First-principles data

TiTa$_{2}$W$_{3}$ (P2/m), (100) surface plane, 5.6 Å film | DFT (r2SCAN) | work function Φ: 3.8 eV